DFT results

The (10-10) surface of Y3RhGa3Sn2 [P-62m] (6.2 Å film) was studied in DFT-HSE06 (remark: doubtful: it includes the strain energy of another functional's geometry), where its surface energy equals 0.99 J/m2.
The (100) surface plane of orthorhombic ZrTa<sub>2</sub>C [Cmmm] (film thickness 7.2 Å) was studied in r²SCAN+rVV10 (remark: doubtful: it includes the strain energy of another functional's geometry), where its surface energy equals 2.54 J/m2.
Within DFT-HSE06, the (010) surface plane of monoclinic CsHgBrI<sub>2</sub> [P2<sub>1</sub>/m] (film thickness 10.1 Å) is found to have a surface energy of 0.05 J/m2.
The (10-10) surface plane of hexagonal YAu<sub>2</sub>In [P6<sub>3</sub>/mmc] (film thickness 12.2 Å) was studied in DFT-r2SCAN, where its surface energy equals 1.30 J/m2.
Within DFT (LDA), the (110) surface plane of cubic MgPtCuIn [F-43m] (film thickness 6.7 Å) (remark: doubtful: it includes the strain energy of another functional's geometry) is found to have a surface energy of 1.41 J/m2.
Within r²SCAN+rVV10, the (010) surface plane of orthorhombic Sr<sub>2</sub>ZrO<sub>4</sub> [Pbam] (film thickness 5.1 Å) is found to have a surface energy of 1.47 J/m2.
The (001) surface of Au3O4 [P21/c] (8.1 Å film) was studied in DFT-PBEsol, where its surface energy equals 1.23 J/m2.
Within DFT-PBEsol, the (010) surface plane of orthorhombic WPt<sub>2</sub> [Immm] (film thickness 5.9 Å) is found to have a surface energy of 3.38 J/m2.
Within DFT-PBEsol, the (100) surface plane of orthorhombic ScPd<sub>4</sub>Au [Cmmm] (film thickness 8.0 Å) is found to have a surface energy of 1.83 J/m2.
Within r²SCAN+SOC, the (10-10) surface of MgLaPd [P-62m] (19.8 Å film) (remark: doubtful: it includes the strain energy of another functional's geometry) is found to have a surface energy of 1.04 J/m2.
The (010) surface plane of monoclinic Cu<sub>2</sub>SiS<sub>3</sub> [Cc] (film thickness 16.6 Å) was studied in DFT (LDA) (remark: doubtful: it includes the strain energy of another functional's geometry), where its surface energy equals 0.65 J/m2.
The (100) surface of BaAuNiSn2 [P4/nmm] (7.0 Å film) was studied in DFT-HSE06 (remark: doubtful: it includes the strain energy of another functional's geometry), where its surface energy equals 0.73 J/m2.
The (11-20) surface plane of hexagonal CrN [P6<sub>3</sub>/mmc] (film thickness 6.6 Å) was studied in DFT-PBEsol (remark: doubtful), where its surface energy equals 2.88 J/m2.
The (11-20) surface plane of rhombohedral BaZrP<sub>2</sub> [R-3m] (film thickness 5.9 Å) was studied in DFT-PBEsol, where its surface energy equals 1.05 J/m2.
The (110) surface plane of tetragonal Ni<sub>2</sub>AgAl<sub>3</sub> [P4/mmm] (film thickness 10.2 Å) was studied in rev-vdW-DF2 (remark: doubtful: it includes the strain energy of another functional's geometry), where its surface energy equals 1.51 J/m2.
Within HSE12+SOC, the (100) surface plane of orthorhombic VIr<sub>5</sub> [Cmmm] (film thickness 5.7 Å) (remark: doubtful: it includes the strain energy of another functional's geometry) is found to have a surface energy of 3.66 J/m2.
The (10-10) surface plane of trigonal MnCo [P-3m1] (film thickness 6.3 Å) was studied in MEAM (force field), where its surface energy equals 1.63 J/m2.
Within DFT-r2SCAN, the (10-10) surface plane of hexagonal Hg [P6<sub>3</sub>/mmc] (film thickness 11.0 Å) (remark: doubtful: it includes the strain energy of another functional's geometry) is found to have a surface energy of 0.11 J/m2.
The (010) surface of W3Mo2 [Fmmm] (6.7 Å film) was studied in DFT-r2SCAN, where its surface energy equals 3.39 J/m2.
The (010) surface plane of monoclinic In<sub>4</sub>GaPAs<sub>4</sub> [Cm] (film thickness 8.4 Å) was studied in DFT-r2SCAN, where its surface energy equals 0.59 J/m2.
Within DFT-r2SCAN, the (110) surface plane of tetragonal NbRu<sub>3</sub>Ge<sub>2</sub> [P4/mmm] (film thickness 6.3 Å) is found to have a surface energy of 1.61 J/m2.
The (11-20) surface plane of hexagonal Mn<sub>4</sub>GaC<sub>2</sub>As [P-6m2] (film thickness 5.8 Å) was studied in DFT-HSE06 (remark: doubtful: it includes the strain energy of another functional's geometry), where its surface energy equals 1.31 J/m2.
The (110) surface plane of tetragonal RuRh<sub>2</sub>Pt [P4mm] (film thickness 3.8 Å) was studied in DFT-r2SCAN, where its surface energy equals 2.58 J/m2.
Within r²SCAN+rVV10, the (010) surface plane of TiSi2-type RuAl<sub>2</sub> (film thickness 8.0 Å) (remark: doubtful: it includes the strain energy of another functional's geometry) is found to have a surface energy of 2.81 J/m2.